crystal & space group & case & functional & remark & result & measured \\
\hline
NOCl & P21/c & - & rVV10 & - & calculated direct band gap 1.680 eV & - \\
nickel stannate & R$\bar{3}$ & - & LDA+U & - & total magnetic moment per atom 0.40 μ_B/atom & - \\
Hf$_2$N$_2$Se & P$\bar{3}$m1 & - & vdW-DF2 & - & formation energy -1.88 eV/atom & - \\
ordered Sr$_{0.5}$Ca$_{0.5}$CuSi & P4mm & - & PBEsol & - & lowest zone-centre optic mode frequency (negative when imaginary) 79.49 cm^-1; basal-plane ρ$_e$-ph at 300 K 16.91 μΩ-cm; 300 K lattice-scattering resistivity along c 101.9 μΩ-cm; electron-phonon mass enhancement parameter λ 0.347; electron mean free path λ (300 K) 7.381 nm & - \\
ordered Hf$_{0.25}$Zr$_{0.75}$Br$_2$ & R3m & - & rVV10 & - & volume per atom 25.3 A^3/atom & - \\
Ru$_5$W & P$\bar{6}$2m & - & r2SCAN & - & electrical resistivity at 300 K 16.2 μΩ-cm & - \\
AlZnMgCa & F$\bar{4}$3m & at 1.5 GPa & r2SCAN & without LO-TO splitting & highest-frequency Γ mode without LO–TO splitting 270 cm^-1 & - \\
AlNiRuMo & F$\bar{4}$3m & fixed TiRuNiAl cell & PBEsol & without LO-TO splitting & highest-frequency Γ mode without LO–TO splitting 322 cm^-1 & - \\
Ga$_6$Ca & P4/mmm & fixed SrGa$_6$ cell & HSEsol & - & calculated band gap 0.00 eV & - \\
In$_3$BSbAs$_3$ & R3m & - & PBEsol & without LO-TO splitting & highest-frequency Γ mode without LO–TO splitting 587 cm^-1 & - \\
indium germanate & C2/m & at 12 GPa & r2SCAN & without LO-TO splitting & highest-frequency Γ mode without LO–TO splitting 1069 cm^-1 & - \\
W$_2$NbS$_4$Te$_2$ & Cm & at 1.5 GPa & r2SCAN+D3(BJ) & - & DOS within ~0.2 eV of E$_F$ 0.364 states/eV per atom & - \\
Al$_4$N$_3$P & P$\bar{4}$3m & - & MS0 & - & volume per atom 12.6 A^3/atom & - \\
GaInTe$_2$S & Cm & - & r2SCAN+D3(BJ) & - & mass per unit volume 5.429 g/cm3; mean nearest-neighbor separation 2.538 Å; a-axis length 21.03 Å; lattice constant b 4.079 Å; cell length c 6.768 Å; cell angle beta (conventional cell) 96.10 ° & - \\
orthorhombic tin monosulfide & Pnma & +1.5% biaxial strain parallel to (001) & SCAN+rVV10 & - & calculated band gap 1.08 eV & unstrained SnS (Pnma): band gap 1.08 eV (300 K, optical absorption) \\
Al$_4$Co & I4/mmm & - & r2SCAN & - & ρλ along the c-axis 11.52 10⁻¹⁶ Ω m² & - \\
Mg$_4$PbSeTe$_4$ & I4/mmm & at 4 GPa & LAK & - & volume per atom 26.0 A^3/atom & - \\
In$_4$Cu$_2$Ni & R$\bar{3}$m & - & HSE06 & without LO-TO splitting & highest-frequency Γ mode without LO–TO splitting 226 cm^-1 & - \\
BaCrNiAs2 & I-4m2 & at 12 GPa & optPBE-vdW & - & volume per atom 18.5 A^3/atom & - \\
potassium uranate & I4/mmm & - & HSE06 & - & calculated direct band gap 4.140 eV & - \\
Li$_4$PRb$_2$Sb & Pmm2, #25 & same cell size and shape as Cs$_2$Li$_4$PSb & PET-MAD-S 1.6 (machine-learned potential) & - & lowest zone-centre optic mode frequency (negative when imaginary) 38.74 cm^-1 & - \\
SnCuScMg & F$\bar{4}$3m & fixed MgScPdSn cell & r2SCAN & doubtful: two programs disagree under PBEsol & electron-phonon mass enhancement parameter λ 0.448 & - \\
Ac3H3I2ClBr3 & Cm & - & r2SCAN+D3(BJ) & - & a-axis length 7.454 Å; lattice constant b 12.91 Å; cell length c 7.827 Å; mass per unit volume 5.633 g/cm3; mean nearest-neighbor separation 2.839 Å; cell angle beta (conventional cell) 108.2 ° & - \\
Hf$_4$N$_4$At$_3$Br & Fmm2 & - & PET-MAD-S 1.6+D3(BJ) (machine-learned potential) & - & Voigt–Reuss–Hill shear modulus 28.65 GPa; E$_{VRH}$ 70.27 GPa; highest zone-center phonon frequency of the computed cell 768.2 cm^-1; mixing energy relative to HfNAt and HfNBr in the Pmmn structure 5.597 meV per atom; ν$_{VRH}$ 0.226 & - \\